Simulation summary

Formula & Space group & Theory & Result \\
\hline
ScMoC$_2$ & #194 & DFT-r2SCAN & V$_{zz}$(Sc) 0.74 ×10²¹ V/m²; Sc-site field-gradient asymmetry parameter 0.00; absolute value of the nuclear quadrupole coupling constant of scandium 3.95 MHz; position of the highest-frequency peak in the scandium NQR spectrum 0.846 MHz; V$_{zz}$(Mo) -4.25 ×10²¹ V/m²; Mo-site field-gradient asymmetry parameter 0.00 \\
B33 HfNi & Cmcm & DFT-r2SCAN & closest Ni–Ni contact distance 2.61 angstrom; minimum Hf–Ni interatomic distance 2.64 angstrom \\
Zr$_2$FeGe & #11 & DFT-r2SCAN & zirconium 4d density of states at the Fermi energy per eV per zirconium atom 0.68; iron 3d density of states at the Fermi energy per eV per iron atom 0.35; germanium 4s density of states at the Fermi energy per eV per germanium atom 0.014; germanium 4p density of states at the Fermi energy per eV per germanium atom 0.13 \\
huntite-type SmFe3(BO3)4 & - & r2SCAN+U & occupation n_5d per Sm atom 1.1; Sm 5d-band center vs. VBM (occupied states) -3.42 eV; occupation n_3d per Fe atom 5.6; Fe 3d-band center vs. VBM (occupied states) -5.87 eV; occupation n_2p per B atom 1.0; B 2p-band center vs. VBM (occupied states) -4.81 eV \\
BaBS$_3$ & #1 & r2SCAN+rVV10 & rigidity modulus 10.5 GPa; Young's modulus 26.8 GPa; ν 0.28; ρ$_{calc}$ 3.23 g/cm3; bulk modulus 13.4 GPa; universal elastic anisotropy index 4.1 \\
CoGe$_2$ & #225 & DFT-r2SCAN & volume 14.6 Å3/atom \\
CaCeN2 & R-3m & r2SCAN + SOC & valence-band spin splitting 0.00 meV; coefficient α of the SOC-induced valence-band spin splitting 0.00 eV Å; conduction-band spin splitting Δ$_c$ 0.00 meV; CB spin-splitting coefficient α 0.00 eV Å \\
NaPb$_2$InI$_6$ & #146 & r2SCAN+rVV10 & volume 42.5 Å3/atom \\
WP$_4$O$_{13}$ & #2 & r2SCAN + SOC & valence-band spin splitting 0.00 meV; coefficient α of the SOC-induced valence-band spin splitting 0.00 eV Å; conduction-band spin splitting Δ$_c$ 0.00 meV; CB spin-splitting coefficient α 0.00 eV Å \\
Ba$_2$LaPd$_4$Sn$_3$ & #115 & DFT-r2SCAN & Re ε$_r$ at 633 nm wavelength -1.0; imaginary part of the dielectric constant at a wavelength of 633 nm 11 \\
SrAl$_7$ & #225 & DFT-r2SCAN & average Sr Bader charge 0.92 e; average Al Bader charge -0.13 e \\
Y$_4$PdGe$_3$ & #25 & DFT-r2SCAN & enthalpy of formation -0.95 eV per atom \\
CdBeTe2 & I-42d & r2SCAN+rVV10 & V$_{zz}$(Te) 2.32 ×10²¹ V/m²; Te-site field-gradient asymmetry parameter 0.86 \\
NaLi$_2$Np$_3$S$_6$ & #12 & r2SCAN shifted to the HSE06 gap & theoretical absorption onset relative to the band gap 0.31 eV; photon energy at which the direct absorption coefficient reaches 10 μm⁻¹ 1.56 eV; coefficient of direct absorption for 589 nm light 30 per μm; η$_{max}$ of an ideal 0.5 μm thick solar cell (direct transitions only) 20.7 % \\
La2YAlN & P4/mmm & r2SCAN+rVV10 & incompressibility 77 GPa \\
C$_3$H$_5$N$_5$O$_2$ & #15 & r2SCAN + SOC & valence-band spin splitting 0.00 meV; coefficient α of the SOC-induced valence-band spin splitting 0.00 eV Å; conduction-band spin splitting Δ$_c$ 0.00 meV; CB spin-splitting coefficient α 0.00 eV Å \\
Sr2(OH)2ICl & P3m1 & DFT-r2SCAN & absolute value of the nuclear quadrupole coupling constant of chlorine 1.97 MHz; position of the highest-frequency peak in the chlorine NQR spectrum 0.984 MHz \\
RhPtZn4 & C2/m & DFT-r2SCAN & rigidity modulus 48.6 GPa; Young's modulus 132 GPa; ν 0.36; ρ$_{calc}$ 11.2 g/cm3; bulk modulus 159 GPa; universal elastic anisotropy index 1.9 \\
Ca$_2$Pt$_2$Cu & #71 & DFT-r2SCAN & occupation n_5d per Pt atom 9.4; occupied Pt 5d band center relative to the Fermi level -3.15 eV; occupation n_3d per Cu atom 9.8; occupied Cu 3d band center relative to the Fermi level -2.65 eV \\
ZrTi$_2$Co & #62 & DFT-r2SCAN & average Zr Bader charge 0.93 e; average Ti Bader charge 0.71 e; average Co Bader charge -2.35 e \\
Mg$_3$CoPd$_2$Sn$_3$ & #189 & DFT-r2SCAN & DOS at E$_F$ with SOC 0.33 per eV per atom \\
KLiTlCl$_3$ & #11 & DFT-HSE06 & theoretical minimum direct band gap 4.79 eV; theoretical energy gap including spin-orbit interaction 4.55 eV; theoretical spin-orbit-corrected direct band-gap energy 4.63 eV \\
Sc4CuZn & P4/mmm & DFT-r2SCAN & interband contribution to ε$_2$ at 0.5 eV 57; interband contribution to ε$_2$ at 0.75 eV 39; interband contribution to ε$_2$ at 1 eV 31; interband contribution to ε$_2$ at 1.25 eV 22; interband contribution to ε$_2$ at 1.5 eV 18; interband contribution to ε$_2$ at 2 eV 15 \\
Y$_4$CuGa$_3$ & #123 & DFT-r2SCAN & bulk resistivity times mean free path along the axis where the product is largest 20.1 ×10⁻¹⁶ Ω m² \\